Computed values

Compound  System  Theory  Remark  Substitution energy E_sub [eV]
alpha-zinc phosphide  substitutional Ti impurity at the Zn site (site 1 of 3), 1 out of 24  HSE06  doubtful: it includes the strain energy of another functional's geometry  0.24